First-principles data

compound; space group; case; theory; result
BaLaO; P4/nmm, #129; compare: mixture; PBEsol against the same mixture relaxed again; E(compound) − E(competing-phase mixture) in PBEsol 74 meV per atom
ScAlO3 perovskite; Pnma; -; r²SCAN; "optical dielectric constant 4.11; lowest zone-centre optical mode frequency 151 cm-1; maximum phonon frequency ω_max at Γ (with NAC) 813 cm-1; mean polar phonon frequency 284 cm-1"
Sc₉Ga₃O₂; P-3m1, #164; -; r²SCAN; formation energy -1.26 eV per atom
NiGeF6; R-3; -; r²SCAN; "crystallographic density Dx 4.45 g/cm^3; decomposition energy (negative if stable) -89 meV per atom; cohesive energy 4.24 eV per atom"
Hf2ZrO; Cc; -; r²SCAN; formation energy -1.48 eV per atom
grattarolaite (Fe₃O₃(PO₄)); R3m, #160; -; Boltzmann equation in the hybrid HSE06; "ratio of coherences' conductivity κC to total lattice thermal conductivity at 300 K (Boltzmann equation, HSE06) 7.50 %; average phonon broadening relative to mode frequency at 300 K from the BTE with the HSE06 hybrid functional 2.42 %"
Ho₂Rh₆B; Fm-3m, #225; -; r²SCAN; "crystallographic density Dx 11.85 g/cm^3; decomposition energy (negative if stable) -53 meV per atom; D(EF) 0.61 per eV per atom"
Na₃NdBr₆; R-3, #148; -; r²SCAN+rVV10; "crystallographic density Dx 3.69 g/cm^3; decomposition energy (negative if stable) 39 meV per atom"